Simulation summary

DD-PBE0 on HSE06 geometries run on baddeleyite (ZrO2), Ag_Zr center, charge -2, spin 1/2, about C1 symmetry, nucleus: Ag with 4 O at 2.07 to 2.21 Å, part of the defect and with the most spin (remark: transition-metal guests' couplings missed their lab check; the orbital term is left out, and may be large) finished: isotropic component of the silver-107 hyperfine tensor = 115 MHz, (A∥ − A_iso)/2 for ¹⁰⁷Ag = 34.6 MHz